amorphous SiO2 with 4.1 OH/nm², reaction Hhfac → hfac* + H* (by O-H scission, opening one of the surface's Si-O bonds; Hhfac = hexafluoroacetylacetone (enol)), simulation cell cross-section 1.45 nm²
functional: r²SCAN+rVV10
remark: this method missed its lab check on barriers; one patch of a glass that a learned potential made; the slab has a lower form
activation barrier relative to the adsorbed state: 1.03 eV
TS energy relative to separated reactants: 0.11 eV

otherwise H-passivated Si(001)-2×1 surface, reaction H2O(g) → OH* + H* (dissociative adsorption) at the two atoms of one dimer (bare Si and bare Si), periodic surface cell, 2.36 nm²
functional: rev-vdW-DF2//r²SCAN+rVV10
remark: r2SCAN+rVV10 missed its lab check on barriers
Ea from the adsorbed state: 0.22 eV
transition state energy with respect to the isolated reactants: -0.45 eV
reverse barrier: 2.08 eV